Simulation summary

formula	symmetry	case	theory	remark	result
YScCu	I4mm	(110) surface, 7.0 Å film	HSE06	doubtful: it includes the strain energy of another functional's geometry	surface energy 1.13 J/m2
Cs₂SrMnBr₆	P-3m1, no. 164	neutral Cs vacancy, simulation box of 30 atoms	r²SCAN+rVV10	-	net spin magnetic moment per cell 14 μ_B; maximum local spin moment 4.409 μ_B
La₃Ta₂N₆ (101)	I4/mmm, no. 139	11.9 Å thin film	r²SCAN+SOC	-	D(E) averaged from about 0.2 eV below to about 0.2 eV above EF 0.155 states/eV per atom
Ir3Rh3Pt	R-3	(0001) surface, 8.8 Å film	PBEsol	-	D(E) averaged from about 0.2 eV below to about 0.2 eV above EF 1.288 states/eV per atom